First-principles data

Ge3Si3N8 in Pm, No. 6 | PBE0@PBE | calculated smallest valence-to-conduction band gap at the same k-point 5.379 eV
Y2PTe2S in P-3m1, No. 164, P = 8 GPa | RPBE | calculated bandgap energy 0.00 eV
lanthanum dihydride in Fm-3m, No. 225, in the LuH2 lattice | WC | DOS near E_F (about ±0.2 eV) 0.227 states/eV per atom | average electron speed at the Fermi level 6.987 10⁵ m/s
V13Ni3 in P4/mmm | PBEsol | a-axis length 5.787 angstrom | length of lattice vector c 5.919 angstrom | mass per unit volume 7.024 g/cc | mean distance to the closest neighbouring atom 2.522 angstrom
Mg2Zn3O5 in Imm2, No. 44, -4.5% axial strain along [100] at fixed cross-section | rigid-ion Morse (force field) | energy relative to the unstrained structure 16.59 meV atom⁻¹ | uniaxial stress (tension positive) -10.21 GPa
Pb2LaTaO6 in C2/m, No. 12 | PBE | CBM effective mass 0.37 m_0
iron(II) telluride, 2D sheet | HSE03 | calculated bandgap energy 0.00 eV
HfSiN2O in Cc | HSE06+D3(BJ)-ATM | calculated bandgap energy 5.01 eV
GaBP2 in R3m | PET-OMAD-S (machine-learned potential) | ΔE_f -0.18 eV atom⁻¹
SnBi2Te4 in Cccm, No. 66 | PET-OMAD-S (machine-learned potential) | ΔE relative to the I-4m2 configuration -4.510 meV atom⁻¹
La3Sc3Tl2C2 in P-4m2, No. 115, under biaxial strain of -3% in the (001) plane | PBE | calculated bandgap energy 0.00 eV
W3ReS2Se6 in Pm | GFN1-xTB (tight binding) | DOS near E_F (about ±0.4 eV) 0.222 states/eV per atom | polycrystalline shear modulus in the Voigt-Reuss-Hill approximation 29.79 GPa | polycrystalline Young's modulus (Hill) 75.20 GPa | Poisson's ratio from the Hill-averaged bulk and shear moduli 0.262